Simulation summary

* diamond cubic Si, (Ge_Si–Si_i) defect complex, charge -1, spin 1/2, about Cs symmetry, nucleus: Si with 4 Si at 2.35 to 2.37 Å, 5.24 Å from the atom with the most spin, mean of 2 alike: HSE06 (remark: probably depends on the cell's size; sensitive to the k-mesh; rough, as it's sensitive to the k-mesh; the isotropic part lacks core polarization) Fermi-contact hyperfine coupling a for silicon-29 -6.32 MHz, anisotropic ²⁹Si hyperfine constant b (A∥ = a + 2b) -1.61 MHz